Within AM05, ordered Sn<sub>0.1</sub>Ge<sub>0.9</sub> in R3m (remark: doubtful: the k-mesh, or the interpolation on it, may be too coarse) is found to have an average DOS within approximately ±0.2 eV of the Fermi level of 0.038 states/eV per atom. ordered Cd<sub>0.5</sub>Hg<sub>0.5</sub>Te in P3m1 (-1.2% uniaxial strain parallel to [1-100]) was studied in DFT-PBE, where its cell parameter a equals 4.656 Å, its unit cell dimension c equals 7.703 Å, its calculated density equals 6.467 g/cm^3, its nearest-neighbor distance averaged over all atoms equals 2.865 Å, its d<sub>min</sub>(Te–first shell) equals 2.861 Å and its maximum first-shell Te–neighbour separation r<sub>max</sub> equals 2.884 Å. Within PET-OMat-S (machine-learned potential), AlFe<sub>2</sub>V in Fm-3m (remark: without LO-TO splitting) is found to have a maximum zone-center phonon frequency (no LO-TO splitting) of 377 cm-1. CdHg2Zn2Te5 in Imm2 (+0.75% uniaxial strain along [100]) was studied in DFT-PBEsol, where its cell parameter a equals 4.503 Å, its b-axis length equals 4.473 Å, its unit cell dimension c equals 31.55 Å, its calculated density equals 6.700 g/cm^3, its nearest-neighbor distance averaged over all atoms equals 2.727 Å and its d<sub>min</sub>(Zn–first shell) equals 2.655 Å. Rh<sub>2</sub>Ir in P-3m1 (-2.4% biaxial (0001) strain at constant perpendicular cell length) was studied in DFT-PBE, where its nearest-neighbor distance averaged over all atoms equals 2.654 Å, its d<sub>min</sub>(Ir–first shell) equals 2.654 Å and its maximum first-shell Ir–neighbour separation r<sub>max</sub> equals 2.697 Å. Within HSE06@PBE, anti-Ruddlesden-Popper Sr4P2O in I4/mmm is found to have a computed E<sub>gap</sub> of 2.1 eV. Ni<sub>4</sub>N in P-43m (in the Mn<sub>4</sub>N lattice) was studied in DFT-PBE, where its average DOS within approximately ±0.2 eV of the Fermi level equals 0.878 states/eV per atom. Within DFT-PBE, ZrO<sub>2</sub> in P4<sub>2</sub>/nmc (-0.5% uniaxial strain parallel to [001]) (remark: doubtful) is found to have a hole conductivity effective mass (directional harmonic mean) of 1.503 m₀. Within DFT-PBE, NbTi in Cmmm ((010) in-plane biaxial strain of +3%) is found to have an average DOS within approximately ±0.2 eV of the Fermi level of 1.850 states/eV per atom, a Fermi velocity averaged over the Fermi surface of 3.377 10⁵ m/s, a strain energy per atom of 14.11 meV per atom and an average of the two in-plane principal stresses (tension taken as positive) of 4.198 GPa. Within GW (G0W0@PBEsol), Cd<sub>3</sub>S<sub>2</sub>Se in P3m1 (under 3 GPa) is found to have a computed min. direct gap of 1.416 eV. Ni<sub>2</sub>PdRuSi<sub>4</sub> in Pm was studied in DFT (r2SCAN) (remark: doubtful: it includes the strain energy of another functional's geometry), where its formation enthalpy equals -0.5 eV atom⁻¹. NiCO<sub>3</sub> in R-3c (+1% uniaxial strain parallel to [11-20]) was studied in DFT-PBEsol, where its magnetization M equals 0.0 Bohr magnetons per atom. Within PBE+D3(BJ), Ta2Mo2S5Te3 in Cm is found to have a volume of 20 A^3/atom. Lu6V6Cu16Al in I4/mmm was studied in DFT-PBE, where its cell parameter a equals 8.652 Å and its unit cell dimension c equals 12.27 Å. In2GaSb2As in Imm2 was studied in DFT-PBEsol (remark: doubtful), where its elastic-constant Debye temperature T<sub>D</sub> equals 222.8 K. Within r²SCAN+D4, ordered Mg<sub>0.5</sub>Zn<sub>0.5</sub>O in P1 (ordered, space group Cm, 58% unlike pairs) (remark: doubtful: it includes the strain energy of another functional's geometry) is found to have a configurational energy (Pmn21 ordering taken as zero) of -10.44 meV per atom.